Relaxed structures from a DFT study of CH2C(O)CHC(O)O adsorbed on Rh(100)

They can include metastable forms and reference structures, such as a clean host or a free molecule. Learned potentials proposed many of the starting structures, and made any amorphous part.

A slab (C4H3O3Rh80), relaxed in rev-vdW-DF2 with the first 48 atoms held:
90
Lattice="10.7803 0 0 0 10.7803 0 0 0 25" pbc="T T F"
Rh 0 0 6
Rh 2.695 0 6
Rh 5.39 0 6
Rh 8.085 0 6
Rh 0 2.695 6
Rh 2.695 2.695 6
Rh 5.39 2.695 6
Rh 8.085 2.695 6
Rh 0 5.39 6
Rh 2.695 5.39 6
Rh 5.39 5.39 6
Rh 8.085 5.39 6
Rh 0 8.085 6
Rh 2.695 8.085 6
Rh 5.39 8.085 6
Rh 8.085 8.085 6
Rh 1.347 1.347 7.906
Rh 4.043 1.347 7.906
Rh 6.738 1.347 7.906
Rh 9.433 1.347 7.906
Rh 1.347 4.043 7.906
Rh 4.043 4.043 7.906
Rh 6.738 4.043 7.906
Rh 9.433 4.043 7.906
Rh 1.347 6.738 7.906
Rh 4.043 6.738 7.906
Rh 6.738 6.738 7.906
Rh 9.433 6.738 7.906
Rh 1.347 9.433 7.906
Rh 4.043 9.433 7.906
Rh 6.738 9.433 7.906
Rh 9.433 9.433 7.906
Rh 0 0 9.811
Rh 2.695 0 9.811
Rh 5.39 0 9.811
Rh 8.085 0 9.811
Rh 0 2.695 9.811
Rh 2.695 2.695 9.811
Rh 5.39 2.695 9.811
Rh 8.085 2.695 9.811
Rh 0 5.39 9.811
Rh 2.695 5.39 9.811
Rh 5.39 5.39 9.811
Rh 8.085 5.39 9.811
Rh 0 8.085 9.811
Rh 2.695 8.085 9.811
Rh 5.39 8.085 9.811
Rh 8.085 8.085 9.811
Rh 6.733 1.344 11.715
Rh 1.343 1.352 11.734
Rh 4.028 1.366 11.735
Rh 9.435 1.351 11.731
Rh 1.354 4.042 11.743
Rh 6.739 4.035 11.712
Rh 9.439 4.042 11.731
Rh 4.035 4.057 11.746
Rh 1.356 6.739 11.749
Rh 4.035 6.723 11.744
Rh 6.741 6.743 11.709
Rh 9.448 6.74 11.739
Rh 1.336 9.422 11.746
Rh 4.028 9.417 11.732
Rh 6.735 9.438 11.712
Rh 9.442 9.423 11.739
Rh 2.698 -0.001 13.545
Rh 8.074 0.002 13.547
Rh 10.771 0.012 13.55
Rh 5.411 2.687 13.547
Rh 8.071 2.691 13.546
Rh 5.436 5.39 13.54
Rh 8.064 5.39 13.536
Rh 5.414 8.093 13.544
Rh 8.058 8.09 13.546
Rh 5.395 0.001 13.551
Rh 2.721 2.618 13.62
Rh 10.741 2.675 13.64
Rh 10.713 5.379 13.597
Rh 10.715 8.127 13.648
Rh 2.744 8.162 13.615
Rh 2.798 5.384 13.658
O 2.303 3.974 15.229
O 2.308 6.797 15.219
C 1.005 4.084 15.53
C 1.015 6.696 15.518
C 0.252 2.871 15.74
C 0.377 5.387 15.68
O 0.32 7.762 15.693
H 0.841 2.006 16.063
H 10.064 2.981 16.238
H 10.207 5.412 16.221

A slab (C4H3O3Rh80), relaxed in rev-vdW-DF2 with the first 48 atoms held:
90
Lattice="10.7803 0 0 0 10.7803 0 0 0 25" pbc="T T F"
Rh 0 0 6
Rh 2.695 0 6
Rh 5.39 0 6
Rh 8.085 0 6
Rh 0 2.695 6
Rh 2.695 2.695 6
Rh 5.39 2.695 6
Rh 8.085 2.695 6
Rh 0 5.39 6
Rh 2.695 5.39 6
Rh 5.39 5.39 6
Rh 8.085 5.39 6
Rh 0 8.085 6
Rh 2.695 8.085 6
Rh 5.39 8.085 6
Rh 8.085 8.085 6
Rh 1.347 1.347 7.906
Rh 4.043 1.347 7.906
Rh 6.738 1.347 7.906
Rh 9.433 1.347 7.906
Rh 1.347 4.043 7.906
Rh 4.043 4.043 7.906
Rh 6.738 4.043 7.906
Rh 9.433 4.043 7.906
Rh 1.347 6.738 7.906
Rh 4.043 6.738 7.906
Rh 6.738 6.738 7.906
Rh 9.433 6.738 7.906
Rh 1.347 9.433 7.906
Rh 4.043 9.433 7.906
Rh 6.738 9.433 7.906
Rh 9.433 9.433 7.906
Rh 0 0 9.811
Rh 2.695 0 9.811
Rh 5.39 0 9.811
Rh 8.085 0 9.811
Rh 0 2.695 9.811
Rh 2.695 2.695 9.811
Rh 5.39 2.695 9.811
Rh 8.085 2.695 9.811
Rh 0 5.39 9.811
Rh 2.695 5.39 9.811
Rh 5.39 5.39 9.811
Rh 8.085 5.39 9.811
Rh 0 8.085 9.811
Rh 2.695 8.085 9.811
Rh 5.39 8.085 9.811
Rh 8.085 8.085 9.811
Rh 1.357 1.342 11.719
Rh 4.044 1.344 11.733
Rh 9.424 1.347 11.726
Rh 6.744 1.355 11.733
Rh 4.035 4.026 11.741
Rh 9.428 4.049 11.727
Rh 1.362 4.058 11.7
Rh 1.331 6.732 11.743
Rh 4.046 6.742 11.723
Rh 9.43 6.737 11.734
Rh 1.346 9.439 11.743
Rh 6.723 9.423 11.718
Rh 9.429 9.43 11.722
Rh 6.752 4.032 11.753
Rh 6.755 6.71 11.752
Rh 4.017 9.452 11.754
Rh 0.043 2.722 13.541
Rh 2.709 5.404 13.545
Rh 8.08 8.09 13.549
Rh 10.777 8.097 13.55
Rh 8.064 10.75 13.534
Rh 8.041 2.631 13.629
Rh 2.738 2.742 13.617
Rh 5.383 2.692 13.553
Rh 0.049 5.433 13.607
Rh 5.382 5.387 13.559
Rh 8.07 5.397 13.642
Rh 2.691 8.079 13.56
Rh 5.386 8.083 13.556
Rh 2.683 10.769 13.647
Rh 5.391 10.774 13.552
Rh 10.729 10.775 13.595
O 2.142 1.519 15.278
O 9.588 4.842 15.257
C 0.811 1.659 15.484
C 9.727 3.522 15.484
O 8.68 2.788 15.627
C 0.331 3.034 15.606
C 0.027 0.457 15.66
H 1.09 3.784 15.849
H 9.808 0.605 16.08
H 0.589 10.394 16.082

A slab (C4H3O3Rh80), relaxed in rev-vdW-DF2 with the first 48 atoms held:
90
Lattice="10.7803 0 0 0 10.7803 0 0 0 25" pbc="T T F"
Rh 0 0 6
Rh 2.695 0 6
Rh 5.39 0 6
Rh 8.085 0 6
Rh 0 2.695 6
Rh 2.695 2.695 6
Rh 5.39 2.695 6
Rh 8.085 2.695 6
Rh 0 5.39 6
Rh 2.695 5.39 6
Rh 5.39 5.39 6
Rh 8.085 5.39 6
Rh 0 8.085 6
Rh 2.695 8.085 6
Rh 5.39 8.085 6
Rh 8.085 8.085 6
Rh 1.347 1.347 7.906
Rh 4.043 1.347 7.906
Rh 6.738 1.347 7.906
Rh 9.433 1.347 7.906
Rh 1.347 4.043 7.906
Rh 4.043 4.043 7.906
Rh 6.738 4.043 7.906
Rh 9.433 4.043 7.906
Rh 1.347 6.738 7.906
Rh 4.043 6.738 7.906
Rh 6.738 6.738 7.906
Rh 9.433 6.738 7.906
Rh 1.347 9.433 7.906
Rh 4.043 9.433 7.906
Rh 6.738 9.433 7.906
Rh 9.433 9.433 7.906
Rh 0 0 9.811
Rh 2.695 0 9.811
Rh 5.39 0 9.811
Rh 8.085 0 9.811
Rh 0 2.695 9.811
Rh 2.695 2.695 9.811
Rh 5.39 2.695 9.811
Rh 8.085 2.695 9.811
Rh 0 5.39 9.811
Rh 2.695 5.39 9.811
Rh 5.39 5.39 9.811
Rh 8.085 5.39 9.811
Rh 0 8.085 9.811
Rh 2.695 8.085 9.811
Rh 5.39 8.085 9.811
Rh 8.085 8.085 9.811
Rh 1.341 1.348 11.737
Rh 4.022 1.365 11.737
Rh 6.74 1.352 11.714
Rh 9.446 1.36 11.741
Rh 9.43 4.037 11.735
Rh 4.033 4.052 11.746
Rh 6.75 4.055 11.748
Rh 1.35 6.721 11.741
Rh 4.036 6.731 11.732
Rh 6.748 6.728 11.741
Rh 9.429 6.728 11.736
Rh 1.35 9.431 11.712
Rh 4.046 9.437 11.711
Rh 6.732 9.431 11.711
Rh 9.429 9.433 11.712
Rh 1.345 4.029 11.753
Rh 5.387 2.688 13.541
Rh 0.001 8.107 13.536
Rh 2.7 8.115 13.543
Rh 5.389 8.098 13.547
Rh 8.082 8.112 13.546
Rh 2.698 10.76 13.545
Rh 5.391 10.776 13.549
Rh 8.075 10.753 13.535
Rh 10.777 10.752 13.542
Rh 2.75 2.648 13.614
Rh 8.01 2.631 13.6
Rh 0.003 5.441 13.601
Rh 5.397 5.399 13.552
Rh 2.745 5.459 13.64
Rh 10.7 2.64 13.684
Rh 8.068 5.442 13.656
O 1.417 3.13 15.224
C 9.416 3.014 15.401
C 1.379 4.427 15.535
H 8.325 2.753 15.576
C 9.577 4.471 15.584
C 0.095 5.11 15.712
O 2.474 5.075 15.694
O 8.501 5.208 15.669
H 10.002 2.371 16.073
H 0.13 6.082 16.209

A slab (C4H3O3Rh80), relaxed in rev-vdW-DF2 with the first 48 atoms held:
90
Lattice="10.7803 0 0 0 10.7803 0 0 0 25" pbc="T T F"
Rh 0 0 6
Rh 2.695 0 6
Rh 5.39 0 6
Rh 8.085 0 6
Rh 0 2.695 6
Rh 2.695 2.695 6
Rh 5.39 2.695 6
Rh 8.085 2.695 6
Rh 0 5.39 6
Rh 2.695 5.39 6
Rh 5.39 5.39 6
Rh 8.085 5.39 6
Rh 0 8.085 6
Rh 2.695 8.085 6
Rh 5.39 8.085 6
Rh 8.085 8.085 6
Rh 1.347 1.347 7.906
Rh 4.043 1.347 7.906
Rh 6.738 1.347 7.906
Rh 9.433 1.347 7.906
Rh 1.347 4.043 7.906
Rh 4.043 4.043 7.906
Rh 6.738 4.043 7.906
Rh 9.433 4.043 7.906
Rh 1.347 6.738 7.906
Rh 4.043 6.738 7.906
Rh 6.738 6.738 7.906
Rh 9.433 6.738 7.906
Rh 1.347 9.433 7.906
Rh 4.043 9.433 7.906
Rh 6.738 9.433 7.906
Rh 9.433 9.433 7.906
Rh 0 0 9.811
Rh 2.695 0 9.811
Rh 5.39 0 9.811
Rh 8.085 0 9.811
Rh 0 2.695 9.811
Rh 2.695 2.695 9.811
Rh 5.39 2.695 9.811
Rh 8.085 2.695 9.811
Rh 0 5.39 9.811
Rh 2.695 5.39 9.811
Rh 5.39 5.39 9.811
Rh 8.085 5.39 9.811
Rh 0 8.085 9.811
Rh 2.695 8.085 9.811
Rh 5.39 8.085 9.811
Rh 8.085 8.085 9.811
Rh 1.357 1.349 11.732
Rh 4.027 1.344 11.744
Rh 9.446 1.346 11.731
Rh 6.738 1.352 11.718
Rh 1.346 4.049 11.739
Rh 4.028 4.03 11.747
Rh 6.737 4.042 11.723
Rh 1.343 6.747 11.741
Rh 6.734 6.732 11.721
Rh 9.433 6.734 11.731
Rh 4.028 6.75 11.741
Rh 1.348 9.429 11.742
Rh 4.056 9.432 11.718
Rh 6.745 9.43 11.722
Rh 9.43 9.429 11.734
Rh 9.448 4.024 11.751
Rh 5.418 0.001 13.543
Rh 8.074 0.001 13.544
Rh 5.404 8.083 13.545
Rh 8.075 8.079 13.547
Rh 2.765 0.023 13.58
Rh 10.755 0.019 13.601
Rh 2.743 2.713 13.625
Rh 5.407 2.697 13.556
Rh 8.071 2.692 13.553
Rh 10.728 2.688 13.627
Rh 2.697 5.402 13.551
Rh 5.394 5.392 13.555
Rh 8.078 5.387 13.552
Rh 10.771 5.395 13.55
Rh 2.713 8.043 13.627
Rh 10.741 8.076 13.626
O 1.292 2.46 15.223
O 2.3 9.488 15.185
C 0.998 9.625 15.493
C 0.461 0.189 15.631
C 0.225 8.422 15.701
C 1.423 1.32 15.959
H 0.802 7.566 16.069
H 10.298 0.265 16.191
H 10.034 8.558 16.188
O 2.215 1.246 16.87
